At the r²SCAN level, an O atom (bonded to 1 Ga and 2 Zn; 2.77 Å from the defect) at an O vacancy holding two H (charge +2; as one H on metal and a hydroxyl; the missing O was bonded to 3 In and 1 Zn; nearest metals In at 1.8 Å, Zn at 2.0 Å, In at 2.4 Å, In at 2.6 Å and Ga at 3.5 Å) in amorphous InGaZnO4 (remark: such values missed their lab check; a learned potential made the glass; includes a lasting rearrangement of the glass) shows a quadrupole coupling C_Q of ¹⁷O of 5.26 MHz and a field-gradient asymmetry η of 0.76.